Calculated properties

NaPt3C (P6/mmm) | SevenNet-0 (machine-learned potential) | energy of formation: 0.0 eV per atom
bismuth monobromide (C2/m, #12) | r2SCAN+D3(BJ) | density: 6.843 g/cm³ | mean distance to the nearest neighbour: 2.940 Å | lattice constant a: 13.71 Å | lattice constant b: 4.239 Å | lattice constant c: 10.21 Å | β of the conventional cell: 109.2 °
NbHf4 (P-3m1, #164), under an applied pressure of 1 GPa | DFT-LDA | volume: 20 Å³ per atom
ordered InTa0.5Nb0.5P2Br2, atomically thin sheet | DFT (r2SCAN) | theoretical smallest direct gap: 0.597 eV
TaW2 (Fmmm, #69), lattice parameters set to W2Mo values | DFT (PBEsol) | lowest optical phonon at the zone centre (negative if imaginary): 124.4 cm⁻¹
HfSiC2 (R3m, #160) | PET-MAD-S 1.6 (machine-learned potential) (remark: doubtful: the cell is unstable against strain in DFT) | elastic constant C44: 29.87 GPa | Poisson's ratio (Hill average): 0.328 | longitudinal speed of sound in a polycrystal: 5.747 km/s | transverse speed of sound in a polycrystal: 2.909 km/s | elastic Debye temperature: 411.9 K
PbTi2SnO6 (P4/mmm) | DFT (PBEsol) | theoretical band gap: 1.2 eV
D019 trititanium aluminide | r2SCAN+rVV10 | energy of formation: -0.3 eV per atom [experiment: formation enthalpy = -101.2 kJ/mol (from fcc Al and alpha-Ti)]
ordered W0.5Mo0.5SSe (P-6m2, #187) | DFT (r2SCAN) | mean electron mass: 0.63 electron masses
scacchite (manganese(II) chloride) (R-3m, #166) | rev-vdW-DF2 (remark: not the ground state) | lattice constant a: 3.661 Å | lattice constant c: 17.39 Å | density: 3.106 g/cm³ | mean distance to the nearest neighbour: 2.530 Å [experiment: a = 3.711, c = 17.59 Å (scacchite, 298 K, X-ray diffraction), density = 2.98 g/cm³ (hexagonal, 298 K)]
Ni2CoFe (Pmm2, #25) | MACE-MPA-0 (machine-learned potential) | energy of formation: -0.1 eV per atom
Ga2Fe6C (P4/mmm, #123) | WC | theoretical band gap: 0.0 eV
ordered CdSnS1.5Te0.5 (P3m1, #156) | PET-OMat-S (machine-learned potential) | shear modulus (Hill average): 5.02 GPa | Young's modulus (Hill average): 14.32 GPa | elastic constant C11: 45.12 GPa | elastic constant C12: 42.28 GPa | elastic constant C13: 20.10 GPa | elastic constant C33: 44.17 GPa
MgLi2Si2O6 (R-3, #148), under an applied pressure of 3 GPa | rigid-ion Morse (force field) | volume: 9 Å³ per atom
ordered Rb0.5K0.5Br0.5I0.5 (P4/mmm, #123), (001) in-plane biaxial strain of +3.6%, no out-of-plane cell relaxation | GW (G0W0 from PBE) | theoretical band gap: 6.1 eV
ordered Ta0.25Nb0.75N (R-3m, #166) | DFT-LDA | energy of formation: -1.6 eV per atom
indium monoselenide, atomically thin sheet | DFT (PBE) (remark: without LO-TO splitting) | top optical phonon: 216 cm⁻¹
iron distannide (Fmmm, #69), under uniaxial strain of -1% in the [001] direction | DFT (PBEsol) | lattice constant a: 5.262 Å | lattice constant b: 9.110 Å | lattice constant c: 9.023 Å | density: 9.008 g/cm³ | mean distance to the nearest neighbour: 2.702 Å | shortest distance from Fe to its first shell of neighbours: 2.631 Å
ordered GaSb0.5As0.5 (Pmn2_1, #31) | DFT (r2SCAN) | volume: 26 Å³ per atom
AlInO3 (P6_3/mmc, #194), (10-10)-plane biaxial strain: +1% | DFT-LDA | volume: 11 Å³ per atom
Mo2S3Se, sheet, +1.5% uniaxial strain along a shortest lattice vector | HSE06@PBE (remark: doubtful) | electron affinity: 3.7 eV
Fe2AsCl (P-6m2) | DFT (PBE) | net moment: 0.9 μB per atom
KInTi2O6 (I-42m), at 4 GPa | PW91 | hole mass (harmonic mean over directions): 1.299 m_e
Sn3S2Se4 (C2/m), C2/m order with 56% unlike pairs | r2SCAN+rVV10 (remark: doubtful: it includes the strain energy of another functional's geometry) | energy of formation: -0.5 eV per atom
Al3P2As (P3m1, #156), (0001)-plane biaxial strain: -0.8% | DFT (PBEsol) | volume: 21 Å³ per atom
InSc2BN4 (P3m1, #156) | DFT (PBE) (remark: without LO-TO splitting) | top optical phonon: 1195 cm⁻¹
Ba4HfZrTi2O12 (Amm2) | DFT (r2SCAN) (remark: doubtful) | mean electron mass: 0.89 electron masses
ordered In0.5Ga0.5Se (R3m, #160), under an applied pressure of 4 GPa | rVV10 | lowest optical phonon at the zone centre (negative if imaginary): 48.15 cm⁻¹
manganese sulfide (R-3m, #166) | PBE0 | largest spin moment on one atom: 4.385 μB [experiment: MnS (α, Fm-3m): ordered moment = 5 μB (for Mn, low temperature, neutron diffraction)]
VNbSi2 (Pmmm, #47) | DFT (PBE) | density of states within about 0.2 eV of the Fermi level: 0.644 states/eV per atom
RuHfSr2O6 (C2/m, #12), (100)-plane biaxial strain: +0.5% | DFT (PBEsol) | net moment: 0.2 μB per atom
CrTiS2 (P-3m1, #164) | DFT (PBE) (remark: doubtful) | net moment: 0.9 μB per atom